formula & symmetry & case & method & remark & result & expt. \\
\hline
MgCd4S2Se3 & Imm2 & -3% biaxial strain in the (001) plane & PET-OMat-S (machine-learned potential) & - & mean atomic volume 27 Å³/atom & - \\
Mg3Ir2RhGa3 & P-62m & - & HSE06 & - & electronic density of states near the Fermi level (within about 0.2 eV) 0.291 states/eV per atom & - \\
Cu2TiSTe2 & C2/m & on the lattice of Cu2ZrSTe2 & r²SCAN+D3(BJ) & - & theoretical band-gap energy 0.2 eV & - \\
tin lead germanide SnPbGe$_4$ & Imm2, No. 44 & +4.5% [010]/[100] shear strain & HSE06 & - & lowest zone-center optical phonon frequency (negative if imaginary) 35.19 cm^-1 & - \\
cassiterite (SnO$_2$) & - & - & r²SCANh & - & theoretical lowest direct bandgap 2.628 eV & band gap = 3.6 eV (tetragonal) \\
BaCoNiAs2 & I-4m2 & - & r2SCAN & without LO-TO splitting & highest optical phonon frequency at Γ 249 cm^-1 & - \\
PdAgN2 & R-3m & - & HSE06 & - & theoretical band-gap energy 0.0 eV & - \\
TiGeO$_4$ & I4$_1$/a, No. 88 & - & r2SCAN & - & mean atomic volume 9 Å³/atom & - \\
Li2AlInSe4 & I-4 & - & PBEsol & - & mean atomic volume 24 Å³/atom & - \\
AlAs$_2$GaIn$_2$P$_2$ & Cm, No. 8 & - & LDA & - & ΔE$_{mix}$ vs. Cm In$_2$GaAlAs$_4$ and Cm In$_2$GaAlP$_4$ 4.969 meV/atom & - \\
YK$_2$O$_6$I & Fm$\bar{3}$m, No. 225 & under biaxial strain of +1% in the (001) plane & HSE06+BSE & - & electron–hole binding energy of the lowest direct excitonic state 1.260 eV; refractive index at 589 nm including excitonic effects 1.924 & - \\
Ba2H2O2ClBr & P3m1 & - & HSE06 & - & mean atomic volume 23 Å³/atom & - \\
LiHfIrPb & F-43m & - & PBEsol on HSE06 bands + SOC & - & spherically averaged electron mobility μ$_n$ (300 K) 185.6 cm²/(V s) & - \\
Zn2SnSiN4 & I-4 & - & r2SCAN & - & theoretical lowest direct bandgap 1.959 eV & - \\
sodium lithium oxide NaLi$_2$O$_3$ & R32, No. 155 & - & r2SCAN & - & density 2.329 g/cc; average distance from each atom to its closest neighbor 1.802 angstrom; length of lattice vector a 5.906 angstrom; cell parameter along the c axis 12.02 angstrom; mean separation ⟨d⟩ between lithium and its 6 closest neighbors 2.235 angstrom; mean separation ⟨d⟩ between sodium and its 6 closest neighbors 2.210 angstrom & - \\
Sr2GeSiN4 & I-4 & on the lattice of Ca2GeSiN4 & PBEsol & - & theoretical lowest direct bandgap 3.975 eV & - \\
BaLaPt$_2$Bi$_2$ intermetallic & P$\bar{3}$m1, No. 164 & - & revTPSS & - & electronic density of states near the Fermi level (within about 0.2 eV) 0.436 states/eV per atom & - \\
Al$_3$BP$_3$As & Pmm2, No. 25 & under biaxial strain of -1.5% in the (001) plane & r2SCAN & doubtful & ε$_s$ 10 & - \\
potassium tantalum niobium oxide K$_2$TaNbO$_6$ & Cm, No. 8 & - & PBEsol & - & bulk modulus K 162 GPa & - \\
BaSrZn$_2$Sn$_2$ intermetallic & P$\bar{3}$m1, No. 164 & - & r2SCAN & - & electronic density of states near the Fermi level (within about 0.2 eV) 0.197 states/eV per atom & - \\
AlGa$_3$PSb$_3$ & Cm, No. 8 & - & HSE06 & - & theoretical lowest direct bandgap 0.752 eV & - \\
Mg$_2$LuAg intermetallic & F$\bar{4}$3m, No. 216 & - & vdW-DF-C09 & - & mean atomic volume 21 Å³/atom & - \\
hafnium magnesium boride HfMgB$_4$ & P6/mmm, No. 191 & superlattice with 1/1 periodicity & HSE12s & - & electronic density of states near the Fermi level (within about 0.4 eV) 0.113 states/eV per atom & - \\
calcium aluminum niobium oxide Ca$_2$AlNbO$_6$ & I4/m, No. 87 & - & DD-r²SCANH+SOC & - & theoretical lowest direct bandgap 5.919 eV & - \\